## Cl_O in a-InGaZnO4, at an O site originally bonded to Zn at 1.96 Å, In at 2.03 Å, In at 2.08 Å, Fermi level at the conduction band minimum, against ½Cl2 and ½O2
DD-PBE0 results
remark: a learned potential made the glass; not checked against measurements; one site in one model; the ion has left its site, so it's more like an interstitial near a neutral vacancy
defect formation energy E^f[X^q] for q = -1: 1.11 eV

## α-quartz SiO2 (P3221), Ga(Si)–H(i) pair, charge +1, spin 1/2, about C1 symmetry, nucleus: O with 2 Si at 1.58 to 1.64 Å, 2.56 Å from the atom with the most spin
PBEsol on HSE06 geometries results
remark: HSE06, which gave the structure, may spread the hole too far
Fermi contact hyperfine coupling a_iso of ¹⁷O: -1.31 MHz
anisotropic ¹⁷O hyperfine coupling constant b (A∥ = a + 2b): -11.2 MHz
¹⁷O nuclear quadrupole coupling e²Qq/h: -4.75 MHz
net unpaired spin inside the atomic Voronoi polyhedron: 0.067 electrons

## hydroxylated monoclinic HfO2(-111), with 2.3 terminal OH and 2.3 bridging OH per nm², band of the O-H stretch of OH bonded to two Hf (one mode per cell) at the reacting site before the step O-H* + O-HfCl3* → (O)2HfCl2* + HCl (earlier: HfCl4 binds at O-H and loses Cl as HCl), 1.3 nm² cell
rev-vdW-DF2 results
average length of the bonds undergoing the stretching vibration: 0.973 Å

## CH3CNC* + O* -> CH2CNC* + OH* on Ru (0001)
optB88-vdW//rev-vdW-DF2 results
remark: the same calculation in rev-vdW-DF2 missed its lab check
ETS − EIS, with the reactants adsorbed separately as the initial state: 1.46 eV